First-principles data

Compound & Symmetry & System & Theory & Remark & Result \\
\hline
orthorhombic TaPt2Ni & #59 & - & PBEsol+DMFT & - & computed bandgap energy 0.00 eV \\
orthorhombic Au2SnS2Se & #36 & - & BEEF-vdW & doubtful: it relaxed to a cell whose proportions differ from the given one's by over 8% & average volume per atom 30.6 Å³/atom \\
orthorhombic Ti2Pb3 & #43 & - & PET-OMat-S (machine-learned potential) & - & enthalpy of formation 0.16 eV atom⁻¹ \\
monoclinic In2ZrSe3 & #11 & under biaxial strain of +1.2% in the (010) plane & r²SCAN+rVV10 & - & a 8.250 angstrom; b lattice parameter 3.850 angstrom; c-axis lattice parameter 10.57 angstrom; density ρ 5.570 g/cc; nearest-neighbor distance averaged over all atoms 2.775 angstrom; shortest In–neighbor distance in the first coordination shell 2.950 angstrom \\